| Crystal | Symmetry | Functional | Remark | Formation energy from the elements [eV atom⁻¹] |
|---|---|---|---|---|
| hexagonal W2CSi | P-6m2, no. 187 | DFT-PBEsol | - | -0.1 |
| tetragonal WCo2Ag | P4/mmm, no. 123 | DFT (r2SCAN) | - | 0.7 |
| tetragonal RuAgCu2 | P4/mmm, no. 123 | MACE-MPA-0 (machine-learned potential) | - | 0.3 |
| tetragonal NbSiC2 | P-4m2, no. 115 | AM05 | doubtful: it includes the strain energy of another functional's geometry | 0.3 |
| tetragonal RuGe2 | I4/mmm, no. 139 | DFT-PBEsol | - | 0.0 |
| cubic TiSiO4 (titanium orthosilicate) | F-43m, no. 216 | DFT-PBEsol | - | -3.0 |
| rhombohedral CaCAs2 | R-3m, no. 166 | DFT-PBE | doubtful: it includes the strain energy of another functional's geometry | 0.2 |
| tetragonal HfTa2C3 | I4/mmm, no. 139 | DFT (LDA) | - | -0.8 |